| formula | symmetry | case | functional | remark | density of states N(E) averaged over approximately E<sub>F</sub> ± 0.4 eV [states/eV per atom] |
|---|---|---|---|---|---|
| beta-Bi<sub>2</sub>Rh | - | - | r2SCAN+SOC | - | 0.347 |
| La4PoTe3 | Pm-3m | - | vdW-DF2 | - | 1.029 |
| Ga<sub>3</sub>Cu<sub>2</sub>La | P6/mmm, No. 191 | neutral native Cu interstitial (Cu<sub>i</sub>), 36-atom cell | r2SCAN+rVV10 | - | 0.306 |
| Pt<sub>2</sub>YbB | P6<sub>2</sub>22, No. 180 | neutral Yb vacancy (V<sub>Yb</sub>), 36-atom cell | GGA-PBEsol | doubtful: the average over energy may be far from the value at the Fermi level itself, and can even change the other way | 3.616 |
| Ni<sub>3</sub>Hf<sub>4</sub>P<sub>8</sub> | P-4m2, No. 115 | Se-on-P substitution (Se<sub>P</sub>) (site 3 of 4), 12.5% Se | HSE | - | 0.224 |
| Mo<sub>2</sub>Ti<sub>3</sub>WC<sub>6</sub> | C2/m, No. 12 | - | vdW-DF3-opt2 | - | 0.341 |
| Ti2Ru3RhAl2 | Pmm2 | Ni substituting for Ru (next to 2 Al, 2 Rh, 4 Ru and 6 Ti), 1 in 12 | GGA-PBEsol | - | 0.323 |
| Ta7Nb5 | Cmmm | - | MS-B86bl | - | 1.369 |
| Au<sub>4</sub>MgSr<sub>2</sub>Si<sub>3</sub> | P-4m2, No. 115 | neutral Mg vacancy (V<sub>Mg</sub>), 40-atom cell | GGA-PBEsol | - | 0.381 |
| MoHf<sub>3</sub>C<sub>2</sub>Si<sub>2</sub> | P3m1, No. 156 | neutral Si vacancy (V<sub>Si</sub>) (next to 3 Hf and 3 Mo), 32-atom cell | GGA-PBEsol | - | 0.361 |
| AlAg<sub>3</sub> | C2/m, No. 12 | Cd-on-Al substitution (Cd<sub>Al</sub>), 1 in 8 | GGA-PBEsol | - | 0.280 |
| GeTe | Fmmm, No. 69 | - | rVV10 | doubtful: it relaxed to a cell whose proportions differ from the given one's by over 8% | 0.249 |